Simulation summary

| crystal | space group | theory | enthalpy of formation [eV atom⁻¹] |
|---|---|---|---|
| SrSn3Te4 | Pm | r²SCAN+rVV10 | -0.7 |